Calculated properties

Cl6NaNp (space group C2/m, no. 12) / r²SCAN+rVV10 / Js 0.10 T
Fr2I6Mn (space group Fm-3m, no. 225) / r²SCAN+U+rVV10 / Js 0.095 T / spin polarization at EF 65 %
Al2MgSr2 (space group Immm, no. 71) / r2SCAN / Js 0.021 T / spin polarization at EF 4 %
FeP3 (space group Im-3, no. 204) / r2SCAN / Js 0.18 T / spin polarization at EF -64 %